Calculations on thermal ALD of PtSi on Si-terminated PtSi(011) (axes b < a < c) from PtF6, then SiH3CH3 (doses: 10 Pa for 2 s then 100 Pa for 10 s, with 5 s purges) with a mean-field microkinetic model on rev-vdW-DF2 (worse than guessing on published processes) (remark: this model missed its lab check; some by-products' volatility is assumed; saturation is unsure, as dense layers rebuild the surface; by-products leave only because the model's crowding weakens their binding; self-limited growth, off the film's composition) yield a net Pt deposition per ALD cycle at 200 °C of 1.6 atoms/nm² and a net Si deposition per ALD cycle at 200 °C of 0.53 atoms/nm².